Calculated properties

crystal; system; theory; Cl-C distance at the transition state (a bond that the reaction breaks) [Å]; lower bound on the transition state's imaginary frequency [cm-1]
clean (0001)-oriented α-Al2O3 slab; etch step CCl4(g) → CCl3 (near the surface, with no covalent bond to it) + Cl (on 1 Al), where the CCl3 is held as a cation (CCl4 breaking its C-Cl bond), lateral cell area of 1.37 nm²; r2SCAN+rVV10; 2.80; 27